{"formula": "hexagonal close-packed Ni(101̄0) slab", "case": "d_slab = 8.5 Å", "xc": "vdW-DF-cx", "remark": "doubtful: it includes the strain energy of another functional's geometry", "surface energy [J/m²]": 2.8, "experiment": "Ni (Fm-3m): mean surface energy = 2.28 J/m² (crystal-vapor)"}